First-principles data

CsPbInCl6 (P312), +1.5% equibiaxial strain in (0001)
functional: HSE
strain perpendicular to the (0001) plane: -2.200 %